When CH3NH3Na2InSi(BF4)2F6 in R3m (gap: G0W0) is calculated with G₀W₀@r²SCAN, the calculated least direct gap by G0W0, before the exciton is 8.98 eV.

When RbZnBrCl2 in Pnma (gap: G0W0) is calculated with G₀W₀@r²SCAN, the calculated least direct gap by G0W0, before the exciton is 6.04 eV.

We ran G₀W₀@r²SCAN on the hafnium titanium vanadium oxide Hf2Ti2V2O13 in Cmm2 (gap: G0W0) and found that its calculated least direct gap by G0W0, before the exciton is 3.23 eV.

When BaTe3O8 in P42/m (gap: G0W0) is calculated with G₀W₀@r²SCAN, the calculated least direct gap by G0W0, before the exciton is 4.48 eV.

We ran G₀W₀@r²SCAN on Y3InO4Br2 in P4/mmm (gap: G0W0) and found that its calculated least direct gap by G0W0, before the exciton is 2.75 eV.

When GaAlH4SeSBrCl5 in P1 (gap: G0W0) is calculated with G₀W₀@r²SCAN, the calculated least direct gap by G0W0, before the exciton is 6.89 eV.

When the hafnium titanium oxide HfTi3O8 in P-1 is calculated with G₀W₀@r²SCAN, the calculated least direct gap by G0W0, before the exciton is 4.23 eV.

When NaSi2N3 in Cmc21 (gap: G0W0) is calculated with G₀W₀@r²SCAN, the calculated least direct gap by G0W0, before the exciton is 6.69 eV.

We ran G₀W₀@r²SCAN on Rb2ErGaF6 in Fm-3m (gap: G0W0) (remark: 4f levels left out) and found that its calculated least direct gap by G0W0, before the exciton is 7.12 eV.

We ran G₀W₀@r²SCAN on the strontium yttrium oxide SrY2O4 in Pnma and found that its calculated least direct gap by G0W0, before the exciton is 6.05 eV.

We ran G₀W₀@r²SCAN on AlH2SICl2 in P21 (gap: G0W0) and found that its calculated least direct gap by G0W0, before the exciton is 7.10 eV.